| formula | symmetry | case | functional | result | experiment |
|---|---|---|---|---|---|
| cesium zirconium iodide (Cs2ZrI6) | Fm-3m, #225 | - | DFT-PBEsol | lattice constant a 11.54 Å | a = 11.613 Å (K2PtCl6 type) |
| Se2Te2TiW | P-6m2, #187 | P_{Se}, 25% P | rev-vdW-DF2 | density of states within about 0.4 eV of the Fermi level 0.668 states/eV per atom | - |